First-principles data

Q: What does ωB97M-V//ωB97X-D3(BJ) give for the dissociation of gaseous HfH3(SH) into HfH3 and SH (remark: not checked against measurements)?
A: The bond dissociation energy at 0 K is 4.33 eV.

Task: estimate the B2GP-PLYP-D3(BJ)//ωB97X-D3(BJ) result for the gas-phase dissociation SiH(NHtBu) → SiH + NHtBu (remark: not checked against measurements).
Answer: bond dissociation energy at 0 K 4.32 eV

Task: estimate the PBE0-D3(BJ)//ωB97X-D3(BJ) result for the gas-phase dissociation FeF(CO)4 → Fe(CO)4 + F (remark: not checked against measurements; a ground state's spin is unsure).
Answer: bond dissociation energy at 0 K 3.65 eV

Task: estimate the r2SCAN-D4//ωB97X-D3(BJ) result for the gas-phase dissociation SiH2MeCl → SiH2Cl + CH3 (remark: not checked against measurements).
Answer: bond dissociation energy at 0 K 3.57 eV

Q: What does r2SCAN-D4//ωB97X-D3(BJ) give for bond breaking in a free IrCl molecule to give neutral Ir and Cl atoms (remark: not checked against measurements)?
A: The bond dissociation energy at 0 K is 3.71 eV.

Task: estimate the B2GP-PLYP-D3(BJ)//ωB97X-D3(BJ) result for the HSO2 + H channel of gas-phase SO2H2 dissociation (remark: not checked against measurements).
Answer: bond dissociation energy at 0 K 2.87 eV

Task: estimate the CCSD(T)//ωB97X-D3(BJ) result for the gas-phase dissociation SiH4 → SiH3 + H (remark: not checked against measurements).
Answer: bond dissociation energy at 0 K 3.89 eV

Q: What does PBE0-D3(BJ)//ωB97X-D3(BJ) give for the WF2 + Cl channel of gas-phase WF2Cl dissociation (remark: not checked against measurements; a ground state's spin is unsure)?
A: The bond dissociation energy at 0 K is 4.22 eV.

Q: What does B2GP-PLYP-D3(BJ)//ωB97X-D3(BJ) give for the gas-phase dissociation MgCp(NHMe) → MgCp + NHMe (remark: not checked against measurements)?
A: The bond dissociation energy at 0 K is 3.14 eV.

Task: estimate the ωB97M-V//ωB97X-D3(BJ) result for the WOCl + Cl channel of gas-phase WOCl2 dissociation (remark: not checked against measurements; a ground state's spin is unsure).
Answer: bond dissociation energy at 0 K 4.68 eV

Q: What does CCSD(T)//ωB97X-D3(BJ) give for the gas-phase dissociation SiH2(NEtMe) → SiH2 + NEtMe (remark: not checked against measurements)?
A: The bond dissociation energy at 0 K is 2.95 eV.

Q: What does PBE0-D3(BJ)//ωB97X-D3(BJ) give for the dissociation of gaseous Sc(SiH3)3 into Sc(SiH3)2 and SiH3 (remark: not checked against measurements; an electronic state is unsure)?
A: The bond dissociation energy at 0 K is 2.20 eV.

Q: What does CCSD(T)//ωB97X-D3(BJ) give for the gas-phase dissociation MoO2Cl → MoOCl + O (remark: not checked against measurements; some of this molecule's thresholds have a large triples correction)?
A: The bond dissociation energy at 0 K is 6.32 eV.

Q: What does ωB97M-V//ωB97X-D3(BJ) give for the dissociation of gaseous RuO(OH) into RuO and OH (remark: not checked against measurements; a ground state's spin is unsure)?
A: The bond dissociation energy at 0 K is 3.87 eV.

Q: What does ωB97M-V//ωB97X-D3(BJ) give for bond breaking in a free YH molecule to give neutral Y and H atoms (remark: not checked against measurements; an atom's spin-orbit lowering may be too small)?
A: The bond dissociation energy at 0 K is 2.80 eV.

Q: What does B2GP-PLYP-D3(BJ)//ωB97X-D3(BJ) give for the gas-phase dissociation W(CO)4(PH3) → W(CO)3(PH3) + CO (remark: not checked against measurements)?
A: The bond dissociation energy at 0 K is 2.05 eV.